Compound; Space group; Method; Result
orthorhombic Sn7Ru2Ba3; Cmmm, orthorhombic; r2SCAN meta-GGA; "Sn 5p orbital occupancy per atom 2.8; Sn 5p-band center vs. EF (occupied states) -2.18 eV"
monoclinic C5H8O5Zn; P21/c, monoclinic; r2SCAN+rVV10; "O 2p orbital occupancy per atom 4.8; barycentre of the filled part of the O 2p band referenced to the valence band edge Ev -3.53 eV"